First-principles data

Co at the Rh Σ3 (111)[1-10] symmetric tilt GB (fcc), 1 solute atom per 0.75 nm²
functional: DFT-r2SCAN
remark: not checked against measurements; the host has moments that may be an artifact
free-surface segregation energy from a substitutional site in bulk Rh (negative if bound) (solute at its most stable site on either fracture surface): -0.27 eV

amorphous Si3N4 with 4.3 NH2 and 4.3 NH per nm², MoCl5 adsorbed on a full inhibitor layer of hexafluoroacetylacetone (enol) (bound by Hhfac + NH2* → C5HO2F6* + NH3; 1.7 per nm²), less one molecule per cell,, 1.16 nm² cell
functional: r2SCAN+rVV10
remark: not checked against measurements; one patch of a glass that a learned potential made; the slab has a lower form
molecular adsorption energy (negative if bound): -1.26 eV

WC [P-6m2, no. 187], W vacancy hopping, self-diffusion, X-rich limits taken at the pure elements or where vacancies form spontaneously, without other compounds of the system
functional: PBEsol on r2SCAN geometries
remark: the same calculation in r2SCAN missed its lab check; diffusion in real samples may be far faster
activation energy of diffusion with equilibrium vacancies (W-rich): 10.81 eV
activation energy of diffusion with equilibrium vacancies (C-rich): 10.32 eV

4H-SiC [P63mc, no. 186], P at an interstitial site, 4H phase, 1 × 10^20 cm^-3 of defects with charge +1, ignoring phonon scattering by free carriers
functional: r2SCAN + T-matrix and Boltzmann transport
remark: this method missed its lab check on dopants that give free carriers; the defect's scattering is probably a little low
mean phonon-defect scattering rate (2 THz): 1.0 ns⁻¹
mean phonon-defect scattering rate (3 THz): 7.6 ns⁻¹
mean phonon-defect scattering rate (4 THz): 46 ns⁻¹
mean phonon-defect scattering rate (6 THz): 240 ns⁻¹
mean phonon-defect scattering rate (8 THz): 190 ns⁻¹
mean phonon-defect scattering rate (12 THz): 140 ns⁻¹

gas-phase dissociative ionization e⁻ + SiMe2(OMe)2 → SiMe2(OMe) + OCH3⁺ (rearranged) + 2 e⁻
functional: B2GP-PLYP-D3(BJ)//ωB97X-D3(BJ)
remark: not checked against measurements
thermochemical threshold energy at 0 K: 12.35 eV

the gas-phase dissociative ionization e⁻ + ScMe2(OH) → ScMe(OH) + CH3⁺ + 2 e⁻
functional: CCSD(T)//ωB97X-D3(BJ)
remark: not checked against measurements
thermochemical threshold energy at 0 K: 12.84 eV

a shorted capacitor of polar (Pca21) Hf0.5Zr0.5O2 (001) between Ti-ended TiN(111) electrodes, 8 cation planes thick, ordered alloy, at +2% biaxial strain, rock-salt TiN strained to fit the film, abrupt single-domain model, polarization counted from cubic fluorite
functional: TASK on r2SCAN+rVV10 geometries
remark: the same calculation in r2SCAN+rVV10 missed its lab check; a band edge is near the Fermi level in r2SCAN+rVV10, so carriers may spill into the film; includes any change in the interface's bonding
change in the electron barrier on polarization switching (pointing away from the electrode minus toward it): 0.77 eV

gaseous ZrCl4, name: zirconium tetrachloride
functional: B2GP-PLYP-D3(BJ)//ωB97X-D3(BJ)
vertical ionization energy: 11.80 eV

Ge-doped t-ZrO2 (P42/nmc, 6.25% Ge on cation sites), in-plane lattice fixed to the polar phase's (001) plane at -2% biaxial strain, most stable orientation of this phase, one Zr30Ge2O64 special quasirandom structure
functional: DFT-PBEsol
remark: the same calculation in r2SCAN+rVV10 missed its lab check
energy relative to the polar Pca21 film: -22.6 meV per formula unit

CoSi2 [Fm-3m], free-standing 0.75 nm thick (110) film, 4 atomic layers, 300 K, current along [1-10], by projection on atomic spheres
functional: DFT-r2SCAN
share of the ballistic conductance (layer 1 from the top, Co/Si): 29.9 %
share of the ballistic conductance (layer 2 from the top, Co/Si): 20.1 %

monoclinic ZrO2 [P21/c, no. 14], defect pair of a substitutional N impurity at the O site and an O vacancy defect, charge +1, on the O site with 3 Zr at 2.05 to 2.16 Å and the O site with 4 Zr at 2.15 to 2.27 Å, atom: N with 4 Zr at 2.08 to 2.30 Å and 1 O at 2.67 Å, part of the defect
functional: r2SCAN ΔSCF
remark: such values missed their lab check
core-level N 1s binding-energy shift (relative to N on O's site at charge -1): 0.81 eV
initial-state part of the N 1s shift (relative to N on O's site at charge -1): 0.85 eV
final-state (screening) part of the N 1s shift (relative to N on O's site at charge -1): -0.04 eV

an isolated pair of neutral Rb and Bi atoms, lowest electronic state found, relative to the separate atoms
functional: scalar-relativistic Hartree-Fock
remark: not checked against measurements; lacks spin-orbit coupling, which matters here
interaction energy (1.1 Å apart): 196.4 eV
interaction energy (1.2 Å apart): 134.6 eV
interaction energy (1.3 Å apart): 93.97 eV
interaction energy (1.4 Å apart): 66.42 eV
interaction energy (1.5 Å apart): 47.35 eV
interaction energy (1.6 Å apart): 34.00 eV